crystal; space group; functional; V/N [Å³ per atom]
Al6PAs3Sb2; #156; r2SCAN meta-GGA; 19.5
TiSi3C4; #156; GGA-PBEsol; 11.0